Simulation summary

rSCAN run on trigonal BaNbP2O8 (P-3m1, trigonal), +1.12% shear strain between [0001] and [1-100] (remark: doubtful: a missing or small moment may come from starting with too little spin, or none) finished: DOS near EF (about ±0.4 eV) = 0.384 states/eV per atom